- hexagonal BaAs (space group P-62m): r2SCAN+rVV10 electron density of states mass 0.45 m_e, effective density of conduction states at 300 K 7.6e+18 per cm³, distance to the next conduction band 0.43 eV, hole mass 1.3 m_e, hole density of states mass 1.9 m_e, effective density of valence states at 300 K 6.7e+19 per cm³